First-principles data

1. an extra Sr atom in amorphous HfO2, charge +2, mean over cells' lowest sites: r2SCAN (remark: this method missed its lab check; a learned potential made the glass) distance from Sr to its nearest atom 2.39 Å